First-principles data

Task: estimate the transition-state theory on HSE06-D3(BJ)//r2SCAN+rVV10 result for 1-octanethiol adsorbed on amorphous SiO2 film surface with an areal OH density of 4.1/nm² (2.90 nm² cell, gas at 10 Pa) (remark: not checked against measurements; one patch of a glass that a learned potential made; the slab has a lower form).
Answer: log10 of the equilibrium fractional coverage by the intact molecule, ignoring reactions (250 °C) -3.8